When Br3F (Cmc2_1) is calculated with rVV10 (remark: without LO-TO splitting), the highest optical phonon frequency at Γ is 377 cm-1.
When In4PAs2Sb (I-4) is calculated with r2SCAN meta-GGA, the wavenumber of the lowest-lying optical phonon at the Brillouin zone centre (negative if imaginary) is 52.20 cm-1, the direction-averaged lattice contribution to the thermal conductivity at room temperature is 15.13 W/(m·K), the κ_L (⊥ c, 300 K) is 15.38 W/(m·K), the lattice thermal conductivity parallel to c (300 K) is 14.64 W/(m·K) and the mean κ_lat of the monoisotopic crystal at room temperature is 15.18 W/(m·K).
When CdZnSn2O6 (R3) (on the lattice of CoZnSn2O6) is calculated with HSE06 hybrid DFT (remark: without LO-TO splitting), the highest optical phonon frequency at Γ is 695 cm-1.
When Ba2Au2Sn (Immm) (under biaxial strain of +1.5% in the (100) plane) is calculated with r2SCAN meta-GGA, the electronic density of states near the Fermi level (within about 0.2 eV) is 0.301 states/eV per atom, the energy relative to the unstrained structure is 2.515 meV/atom and the half-trace of the in-plane stress tensor (compression negative) is 0.908 GPa.
We ran TASK on LaY2Sn (P4/mmm) (remark: doubtful) and found that its mean Fermi velocity ⟨v_F⟩ is 3.148 10⁵ m/s.
When Mg4LaSi3 (P4/mmm) (at the lattice parameters of Mg4LaGa3) is calculated with r2SCAN meta-GGA, the room-temperature resistivity is 41.8 μΩ·cm.
When BaCaHf2O6 (Imm2) is calculated with DFT (PBEsol), the directional harmonic mean hole mass ⟨1/m_h*⟩⁻¹ is 0.886 m_0.
When Li10N3Br (P-6m2) (under biaxial strain of +2% in the (0001) plane) is calculated with HSE06 hybrid DFT, the lattice strain Δd/d_0 of the (0001) planes is -0.231 %.
When HfSn2S4Se2 (Cm) (under biaxial strain of +1.2% in the (001) plane) is calculated with r2SCAN+D3(BJ), the longest S–X distance (X = first-shell neighbor) is 2.701 Å and the lattice strain Δd/d_0 of the (001) planes is -0.845 %.
We ran r2SCAN+D3(BJ) on K2PI5 (I4mm) and found that its formation enthalpy is -1.06 eV/atom.
When Pt4Cu (I4/mmm) is calculated with r2SCAN+SOC, the volume is 14.6 Å³/atom.
When KBaOH (P4/nmm) is calculated with SevenNet-l3i5 (machine-learned potential), the wavenumber of the lowest-lying optical phonon at the Brillouin zone centre (negative if imaginary) is -110.7 cm-1.